Within PBEsol on HSE06 geometries, a Re atom occupying a Mg lattice site in rocksalt magnesia (charge +2, spin 3/2, about Oh symmetry, nucleus: Re with 6 O at 2.04 Å, part of the defect and with the most spin) (remark: transition-metal guests' couplings missed their lab check; the orbital term is left out, and may be large) is found to have an anisotropic ¹⁸⁷Re hyperfine constant b (A∥ = a + 2b) of 0.00 MHz.